First-principles data

Compound & System & Theory & Result \\
\hline
gaseous RhF2Cl & name: chlorodifluororhodium & ωB97X-D3(BJ) & Rh–F distance (center to ligand) 1.815 angstrom; Rh-Cl internuclear distance 2.182 angstrom; chlorine–rhodium–fluorine angle 99 deg; F–Rh–F angle 162 deg \\
gaseous RhF4 & - & PBE0-D3(BJ) & Rh–F distance, centre to ligand 1.815 angstrom; central-atom Rh partial charge, IAO scheme 1.78 e; Bader charge of the central Rh atom 1.97 e \\